When C11H17Br2N3Zn (P-1) is calculated with r²SCAN+rVV10 shifted to the HSE06 gap, the refractive index at 589 nm at 37° to the c axis is 1.66, the refractive index for 589 nm light polarised at an angle of 9° to the a-axis is 1.81 and the refractive index at 589 nm for light polarized at 32° to b is 1.91.
When FeAs3O9 (Cc) is calculated with r²SCAN+U, the average Fe Bader charge is 2.07 e, the average As Bader charge is 2.88 e and the average O Bader charge is -1.19 e.
We ran r²SCAN+rVV10 on Cs2Ac2NpS6 (C2/m) and found that its ΔE_f is -2.08 eV/atom.
When La3Y2Bi3 (P63/mcm) is calculated with r²SCAN+rVV10, the total magnetic moment per atom is 0.00 μB per atom.
When Rb3K4LiCl8 (C2/m) is calculated with DFT (r2SCAN), the r2SCAN gap without SOC is 5.61 eV.
When Cu3GeF8 (C222) is calculated with r²SCAN+U, the V_zz(Ge) is 2.61 ×10²¹ V/m², the (V_xx − V_yy)/V_zz at the Ge site is 0.61, the magnitude of the Ge quadrupole coupling constant is 12.4 MHz and the highest zero-field quadrupole resonance frequency of the Ge nuclei is 2.00 MHz.
We ran DFT (r2SCAN) on Ta2NbMn9 (P1) and found that its bulk resistivity times mean free path along the axis where the product is largest is 30.0 ×10⁻¹⁶ Ω m² and its degree of transport spin polarisation is -13 %.
We ran DFT (r2SCAN) on NaBiWMoO8 (I-4) and found that its E_hull is 1 meV atom⁻¹, its cohesive energy (E_coh) is 5.41 eV/atom, its calculated density is 6.71 g/cm^3 and its SOC-corrected formation energy is -2.051 eV/atom.
We ran DFT (r2SCAN) on Ag3IO6 (C2/m) and found that its I–O nearest-neighbor distance is 1.85 Å and its Ag–O nearest-neighbor distance is 2.05 Å.
When LaMnC2 (Amm2) is calculated with DFT (r2SCAN), the volume-normalised absorption cross-section of a small spherical particle in water over 400–700 nm is 14 μm²/μm³ and the volume-normalised absorption cross-section of a small spherical particle in water over 700–1350 nm is 3.5 μm²/μm³.
When In3SbS2 (Pmn21) is calculated with r²SCAN+rVV10, the number of 5s electrons per indium atom in filled states is 1.3, the mean energy of the filled indium 5s states measured from the Fermi level is -4.94 eV, the number of 5p electrons per indium atom in filled states is 1.5, the number of 5s electrons per antimony atom in filled states is 1.5, the mean energy of the filled antimony 5s states measured from the Fermi level is -9.49 eV and the number of 5p electrons per antimony atom in filled states is 3.4.
When TiIr (P4/mmm) is calculated with DFT (r2SCAN), the stiffness matrix element C11 is 416 GPa, the stiffness matrix element C12 is 142 GPa, the stiffness matrix element C13 is 182 GPa, the stiffness matrix element C33 is 369 GPa, the stiffness matrix element C44 is 82.6 GPa and the stiffness matrix element C66 is 67.6 GPa.